Simulation summary

Task: estimate the r²SCAN on HSE06 geometries result for a Li-on-Ga substitution paired with a Mg-on-Ga substitution in GaN (charge -1, spin 1, about Cs symmetry, nucleus: Ga with 4 N at 1.92 to 1.96 Å, 1.92 Å from the atom with the most spin, mean of 2 alike) (remark: the isotropic part lacks core polarization; in a test radical the isotropic part was over 25% off the all-electron value).
Answer: isotropic ⁶⁹Ga hyperfine coupling a -53.4 MHz and axial ⁶⁹Ga hyperfine coupling b (A∥ = a + 2b) -0.69 MHz

Q: What does HSE06 give for an Al-on-Ga substitution paired with a Zn-on-Ga substitution in monoclinic Ga2O3 (charge 0, spin 1/2, on the Ga site with 4 O at a mean 1.84 Å and the Ga site with 6 O at a mean 2.00 Å, about C1 symmetry, nucleus: Ga with 6 O at 1.93 to 2.09 Å, 3.43 Å from the atom with the most spin) (remark: the isotropic part lacks core polarization)?
A: The isotropic ⁶⁹Ga hyperfine coupling a is -15.8 MHz and the axial ⁶⁹Ga hyperfine coupling b (A∥ = a + 2b) is 0.38 MHz.

Q: What does DD-PBE0 on HSE06 geometries give for a Sn-on-Ga substitution paired with a vacant As site in GaAs (charge +1, spin 1/2, about Cs symmetry, nucleus: Ga with 4 As at 2.45 to 2.46 Å, 4.13 Å from the atom with the most spin, mean of 2 alike) (remark: this charge is never the stable one; the isotropic part lacks core polarization)?
A: The isotropic ⁶⁹Ga hyperfine coupling a is 122 MHz and the axial ⁶⁹Ga hyperfine coupling b (A∥ = a + 2b) is 5.57 MHz.

Task: estimate the HSE06 result for Ga on Mg's site next to Li on Mg's site in MgO (Fm-3m) (charge -1, spin 1/2, about C2v symmetry, nucleus: Ga with 4 O at 2.03 to 2.19 Å, part of the defect and with the most spin) (remark: this charge is never the stable one; the isotropic part lacks core polarization).
Answer: isotropic ⁶⁹Ga hyperfine coupling a 7776 MHz and axial ⁶⁹Ga hyperfine coupling b (A∥ = a + 2b) 13.9 MHz

Q: What does r²SCAN on HSE06 geometries give for a Ga-on-Al substitution paired with a Ga-on-Al substitution in alpha-Al2O3 (charge -1, spin 1/2, about C1 symmetry, nucleus: Ga with 4 O at 1.98 to 2.27 Å, part of the defect and with the most spin) (remark: this charge is never the stable one; the isotropic part lacks core polarization; in a test radical the isotropic part was over 25% off the all-electron value)?
A: The isotropic ⁶⁹Ga hyperfine coupling a is 8797 MHz and the axial ⁶⁹Ga hyperfine coupling b (A∥ = a + 2b) is 3.95 MHz.

Q: What does HSE06 give for Ga on Al's site next to Zn on Al's site in wurtzite AlN (P63mc) (charge +1, spin 1, about Cs symmetry, nucleus: Ga with 4 N at 1.92 to 1.98 Å, part of the defect, 4.93 Å from the atom with the most spin) (remark: the isotropic part lacks core polarization)?
A: The isotropic ⁶⁹Ga hyperfine coupling a is -42.4 MHz and the axial ⁶⁹Ga hyperfine coupling b (A∥ = a + 2b) is 1.32 MHz.

Q: What does HSE06 give for a Ge-on-P substitution in GaP (charge 0, spin 1/2, about C1 symmetry, nucleus: Ga with 3 P at 2.34 to 2.36 Å and 1 Ge at 2.52 Å, 2.52 Å from the atom with the most spin) (remark: sensitive to the k-mesh; the isotropic part lacks core polarization)?
A: The isotropic ⁶⁹Ga hyperfine coupling a is 60.2 MHz and the axial ⁶⁹Ga hyperfine coupling b (A∥ = a + 2b) is 48.7 MHz.

Q: What does r²SCAN on HSE06 geometries give for a Ga-on-Ti substitution paired with a H interstitial in rutile (TiO2) (charge -1, spin 1/2, about C1 symmetry, nucleus: Ga with 6 O at 1.94 to 2.03 Å, part of the defect, 3.5 Å from the atom with the most spin) (remark: the isotropic part lacks core polarization; in a test radical the isotropic part was over 25% off the all-electron value)?
A: The isotropic ⁶⁹Ga hyperfine coupling a is 1.65 MHz and the axial ⁶⁹Ga hyperfine coupling b (A∥ = a + 2b) is 0.21 MHz.

Q: What does HSE06 give for a B-on-C substitution paired with a Ga-on-Si substitution in 4H-SiC (4H polytype, charge -1, spin 1/2, on the hexagonal site of Si and the quasi-cubic site of C, about Cs symmetry, nucleus: Ga with 3 C at 1.98 Å and 1 B at 2.12 Å, part of the defect, 2.12 Å from the atom with the most spin) (remark: the isotropic part lacks core polarization)?
A: The isotropic ⁶⁹Ga hyperfine coupling a is 84.9 MHz and the axial ⁶⁹Ga hyperfine coupling b (A∥ = a + 2b) is 77.7 MHz.

Q: What does DD-PBE0 on HSE06 geometries give for a Ga-on-Zr substitution in monoclinic ZrO2 (P21/c, monoclinic) (charge +1, spin 1, about C1 symmetry, nucleus: Ga with 5 O at 1.89 to 2.13 Å, part of the defect, 2.13 Å from the atom with the most spin) (remark: a lower, rearranged state exists; the isotropic part lacks core polarization)?
A: The isotropic ⁶⁹Ga hyperfine coupling a is -46.8 MHz and the axial ⁶⁹Ga hyperfine coupling b (A∥ = a + 2b) is 0.55 MHz.